{"formula": "Ti2AlC", "sg": "P63/mmc", "case": "Re on Ti's site", "xc": "PBEsol on r²SCAN geometries", "remark": "not checked against measurements", "solution energy (against bulk Re and bulk Ti) [eV]": 0.70}
{"formula": "HfZrO₄ (HZO)", "sg": "No. 7", "case": "defect pair of a C dopant on an O site and a Sc dopant on a Hf site (CO–ScHf), polar orthorhombic phase, Hf and Zr in alternate (001) planes, charge +2, spin 1/2, on the O site with 1 Hf and 2 Zr at a mean 2.11 Å, about C1 symmetry, nucleus: O with 1 C at 1.36 Å, 1 Sc at 2.17 Å, 1 Hf at 2.21 Å and 1 Zr at 2.60 Å, 1.36 Å from the atom with the most spin", "xc": "HSE06", "net p spin on the atom (in its PAW sphere) [electrons]": 0.081}
{"formula": "amorphous In-Ga-Zn oxide (In:Ga:Zn = 1:2:1)", "case": "Ga atom (bonded to 4 O; 3.21 Å from the defect) at interstitial H (charge -1; as H on metal; nearest metals Ga at 1.5 Å, Zn at 2.3 Å, Ga at 3.1 Å, Ga at 3.2 Å and Ga at 3.2 Å)", "xc": "LAK on r²SCAN geometries", "remark": "such values missed their lab check; a learned potential made the glass; usually not the lowest form at this charge", "quadrupole coupling C_Q of ⁷¹Ga [MHz]": 23.7}
{"formula": "cluster of 2 Bi atoms on the clean rutile TiO₂(110) surface", "case": "without surface reaction", "xc": "rev-vdW-DF2", "remark": "the same calculation in r2SCAN+rVV10 missed its lab check; depends on the slab's thickness", "energy of the heaped or upright form less the flat-lying form [eV]": 0.50}
{"formula": "bare (1̄11) surface of monoclinic ZrO₂", "case": "Ti atom (bonded to 4 N, and to 2 O of the surface) of intact adsorbed Ti(NMe2)4, adsorbate coverage of 0.75 per nm²", "xc": "r²SCAN+rVV10", "shortest bond length Ti-N [Å]": 1.92, "longest bond length Ti-N [Å]": 2.21, "shortest bond length Ti-O (to the surface) [Å]": 2.06, "longest bond length Ti-O (to the surface) [Å]": 2.30, "height above the adsorbate-free surface's top heavy atom [Å]": 1.5}
{"formula": "MoF₆* + BH₂* → MoF₅* + BH₂F* on Mo(111)", "xc": "rev-vdW-DF2", "remark": "this method missed its lab check; the path may rise further; only an estimate, as no saddle converged", "activation barrier from the separately adsorbed reactants [eV]": 0.28}
{"formula": "amorphous Ga-Zn oxide (Ga:Zn = 5:1)", "case": "O atom (bonded to 3 Ga; 3.44 Å from the defect) at interstitial H (charge -1; as a hydroxyl; nearest metals Ga at 2.4 Å, Zn at 2.5 Å, Zn at 2.5 Å, Ga at 2.6 Å and Ga at 2.7 Å)", "xc": "HSE06 on r²SCAN geometries", "remark": "such values missed their lab check; a learned potential made the glass; metals trap two of the electrons; includes a lasting rearrangement of the glass", "quadrupole coupling C_Q of ¹⁷O [MHz]": 5.22}
{"formula": "gas-phase dissociative ionization e⁻ + MoCl(NCMe)2 → MoCl(NCMe)⁺ + MeCN + 2 e⁻", "case": "NCMe: acetonitrile", "xc": "r²SCAN-D4//ωB97X-D3(BJ)", "remark": "not checked against measurements", "thermochemical threshold energy at 0 K [eV]": 9.01}
{"formula": "H diffusion along the coincidence interface of W(001) with TiN(001)", "case": "matched at 8:9 surface cells, rotated by 45°, TiN strained by -0.2% and -0.2%", "xc": "r²SCAN", "remark": "this method missed its lab check; an idealized interface", "energy of the substitutional H above the most stable state of H there [eV]": 0.09, "energy of the interstitial H above the most stable state of H there [eV]": 0.00}
{"formula": "a 6-layer stack of WS2 in AbA BcB CaC BcB CaC AbA stacking", "case": "sites lettered from the bottom, anions in capitals", "xc": "LDA", "remark": "not checked against measurements", "theoretical band gap [eV]": 0.92}
{"formula": "bimolecular surface step IrF₅(ad) + Al(CH₃CH(CH₂)CH₃)3F(ad) → Ir(CH₃CH(CH₂)CH₃)F₅(ad) + Al(CH₃CH(CH₂)CH₃)2F(ad) on the Al/Ir-terminated (110) facet of IrAl", "xc": "harmonic transition-state theory on optB88-vdW//rev-vdW-DF2", "remark": "the same calculation in rev-vdW-DF2 missed its lab check on barriers; a bond is so stretched that an adsorbate may be little more than its pieces; the barrier may be far too high, as the path may not begin at the reactant's lowest pose; the path may not begin at the reactant's pose; only an estimate, as no saddle converged", "log10 of the forward rate constant in s⁻¹ (200 °C, per site at unit coverages)": 2.0, "log10 of the forward rate constant in s⁻¹ (300 °C, per site at unit coverages)": 3.8, "log10 of the forward rate constant in s⁻¹ (400 °C, per site at unit coverages)": 5.1, "log10 of the backward rate constant in s⁻¹ (300 °C, per site at unit coverages)": -1.2}
{"formula": "Ru(0001), with a full layer of H in fcc hollows", "case": "C atom (in C8H21HfO4; bonded to 3 H and C; C-C 1.51 Å) of reacted Hf(OEt)4 (turned into C8H21HfO4 (with H from the slab, on Ru)), coverage 0.63 per nm²", "xc": "r²SCAN+rVV10", "remark": "other products may be lower", "bond length C-H [Å]": 1.09, "height above the adsorbate-free surface's top heavy atom [Å]": 5.1}